## CoCa$_{3}$N$_{3}$ in Cmcm, no. 63
r2SCAN meta-GGA results
mean Bader charge (Ca): 1.43 e
mean Bader charge (Co): 0.64 e
mean Bader charge (N): -1.64 e

## PtTmAs in P6$_{3}$/mmc, no. 194
r2SCAN meta-GGA results
mean Bader charge (Tm): 1.79 e
mean Bader charge (Pt): -1.16 e
mean Bader charge (As): -0.63 e

## AgNa$_{2}$F$_{4}$ in P2$_{1}$/c, no. 14
r2SCAN meta-GGA results
mean Bader charge (Na): 0.90 e
mean Bader charge (Ag): 1.20 e
mean Bader charge (F): -0.75 e

## VIn$_{3}$Mg$_{2}$S$_{8}$ in R-3m, no. 166
r2SCAN meta-GGA results
mean Bader charge (Mg): 1.68 e
mean Bader charge (In): 1.47 e
mean Bader charge (V): 1.61 e
mean Bader charge (S): -1.17 e

## K$_{2}$Sb$_{2}$SO$_{4}$F$_{6}$ in P2$_{1}$/c, no. 14
r2SCAN meta-GGA results
mean Bader charge (K): 0.92 e
mean Bader charge (Sb): 2.19 e
mean Bader charge (S): 4.05 e
mean Bader charge (O): -1.42 e
mean Bader charge (F): -0.76 e

## MgAl2Cl8 in C2/c
r²SCAN+rVV10 results
mean Bader charge (Mg): 1.74 e
mean Bader charge (Al): 2.46 e
mean Bader charge (Cl): -0.83 e

## La5ZnSn2 in I4/mcm
r2SCAN meta-GGA results
mean Bader charge (La): 0.98 e
mean Bader charge (Zn): -1.60 e
mean Bader charge (Sn): -1.65 e

## Nb$_{6}$CaCs$_{2}$Cl$_{18}$ in R-3, no. 148
r²SCAN+rVV10 results
mean Bader charge (Cs): 0.88 e
mean Bader charge (Ca): 1.62 e
mean Bader charge (Nb): 1.39 e
mean Bader charge (Cl): -0.65 e

## NiLaBN in P4/nmm, no. 129
r2SCAN meta-GGA results
mean Bader charge (La): 1.68 e
mean Bader charge (Ni): -0.17 e
mean Bader charge (B): 0.52 e
mean Bader charge (N): -2.03 e

## HfY$_{2}$CaAs$_{4}$ in P2/m, no. 10
r2SCAN meta-GGA results
mean Bader charge (Ca): 1.39 e
mean Bader charge (Y): 1.81 e
mean Bader charge (Hf): 1.89 e
mean Bader charge (As): -1.73 e

## PuPaO$_{4}$ in I4$_{1}$/amd, no. 141
r²SCAN+U results
mean Bader charge (Pa): 2.95 e
mean Bader charge (Pu): 2.19 e
mean Bader charge (O): -1.28 e

## ZnCuGd$_{2}$As$_{2}$O$_{2}$ in P-4m2, no. 115
r2SCAN meta-GGA results
mean Bader charge (Gd): 2.04 e
mean Bader charge (Cu): 0.18 e
mean Bader charge (Zn): 0.52 e
mean Bader charge (As): -1.03 e
mean Bader charge (O): -1.36 e

## BeKAsO$_{4}$ in I-4, no. 82
r2SCAN meta-GGA results
mean Bader charge (K): 0.87 e
mean Bader charge (Be): 1.77 e
mean Bader charge (As): 2.90 e
mean Bader charge (O): -1.39 e

## Ga$_{8}$In$_{3}$Zn$_{3}$ in Immm, no. 71
r2SCAN meta-GGA results
mean Bader charge (Zn): -0.01 e
mean Bader charge (In): 0.29 e
mean Bader charge (Ga): -0.11 e

## Y2Zn6In in P-3m1
r2SCAN meta-GGA results
mean Bader charge (Y): 1.58 e
mean Bader charge (Zn): -0.45 e
mean Bader charge (In): -0.47 e

## VPuTlCl$_{6}$ in P-31c, no. 163
r²SCAN+U results
mean Bader charge (Tl): 0.81 e
mean Bader charge (Pu): 2.07 e
mean Bader charge (V): 1.46 e
mean Bader charge (Cl): -0.72 e

## Ga$_{3}$MnBa in Pm-3m, no. 221
r2SCAN meta-GGA results
mean Bader charge (Ba): 1.18 e
mean Bader charge (Mn): -0.04 e
mean Bader charge (Ga): -0.38 e

## Cs$_{5}$As$_{2}$At in I4/mcm, no. 140
r²SCAN+rVV10 results
mean Bader charge (Cs): 0.68 e
mean Bader charge (As): -1.30 e
mean Bader charge (At): -0.80 e

## Au$_{3}$CuSc$_{2}$ in P4mm, no. 99
r2SCAN meta-GGA results
mean Bader charge (Sc): 1.67 e
mean Bader charge (Cu): -0.30 e
mean Bader charge (Au): -1.01 e

## Na5AlO4 in Pbca
r2SCAN meta-GGA results
mean Bader charge (Na): 0.85 e
mean Bader charge (Al): 2.52 e
mean Bader charge (O): -1.69 e

## CsNa3I4 in Cmmm
r²SCAN+rVV10 results
mean Bader charge (Cs): 0.78 e
mean Bader charge (Na): 0.88 e
mean Bader charge (I): -0.85 e

## MnBPO in Pmc2$_{1}$, no. 26
r2SCAN meta-GGA results
mean Bader charge (Mn): 1.08 e
mean Bader charge (B): 1.59 e
mean Bader charge (P): -1.06 e
mean Bader charge (O): -1.60 e

## Au$_{2}$YSi$_{2}$ in P4/nmm, no. 129
r2SCAN meta-GGA results
mean Bader charge (Y): 1.80 e
mean Bader charge (Au): -1.29 e
mean Bader charge (Si): 0.39 e

## YHg2 in P6/mmm
r2SCAN meta-GGA results
mean Bader charge (Y): 1.66 e
mean Bader charge (Hg): -0.83 e